DFT results

Q: What does DFT-PBEsol give for a (110)-oriented surface of BaCd2 [Imma, No. 74] (8.8 Å thick film)?
A: The work function is 2.90 eV.

Q: What does DFT-r2SCAN give for a (010) film of Ba4Ag2N (around 12 Å in thickness, indices relative to the ordered structure's axes, outermost Ba exchanged for Ca)?
A: The work function is 2.51 eV.

Task: estimate the DFT-PBEsol result for a (100) film of MgLa2Ga2 (around 8 Å in thickness, indices relative to the ordered structure's axes, outermost Ga exchanged for Si).
Answer: work function 2.59 eV

Q: What does HISS give for a (110)-oriented surface of Au5Zn4Al [P4/mmm, No. 123] (8.9 Å thick film)?
A: The work function is 4.82 eV.

Q: What does SOGGA give for the (100) surface of Ba3Pt7Ga2 [C2/m] (13.8 Å film)?
A: The work function is 3.36 eV.

Task: estimate the DFT-r2SCAN result for a (11-20)-oriented surface of Ti4CuAl3 [R3m, No. 160] (4.3 Å thick film).
Answer: work function 3.82 eV

Q: What does DFT-PBEsol give for a (001)-oriented surface of HfPdAu2 [Pmmn, No. 59] (15.0 Å thick film)?
A: The work function is 4.69 eV.

Q: What does DFT-PBEsol give for a (110) film of Zr5In3 (about 8 Å thick ({101} on the underlying tetragonal axes), with Sn for the outermost In)?
A: The work function is 4.10 eV.

Q: What does DFT-HSE06 give for a (100) film of LaRhPdSbAs (around 9 Å in thickness, indices relative to the ordered structure's axes, outermost Rh exchanged for Ni)?
A: The work function is 4.11 eV.

Task: estimate the DFT-r2SCAN result for a (100)-oriented surface of SrRhNiSb2 [P4/nmm, No. 129] (6.7 Å thick film).
Answer: work function 3.83 eV

Task: estimate the DFT-HSE06 result for a (100)-oriented surface of Ti4CrGa3 [I4/mmm, No. 139] (10.7 Å thick film).
Answer: work function 4.62 eV

Task: estimate the DFT-r2SCAN result for a (11-20)-oriented surface of Ba2PtCuZn6 [R-3m, No. 166] (9.9 Å thick film).
Answer: work function 3.33 eV

Task: estimate the DFT-HSE06 result for a (100)-oriented surface of CaPtGeSi2 [I4mm, No. 107] (6.4 Å thick film).
Answer: work function 4.23 eV

Q: What does PBEsol+SOC give for a (0001)-oriented surface of hexagonal U2N3 (11.3 Å thick film)?
A: The work function is 4.05 eV.

Q: What does r²SCAN+SOC give for a (10-10)-oriented surface of PdAuSb2 [P-3m1, No. 164] (3.7 Å thick film)?
A: The work function is 4.95 eV.

Task: estimate the DFT (LDA) result for the (001) surface of RhAsP [P21/c] (8.2 Å film).
Answer: work function 5.17 eV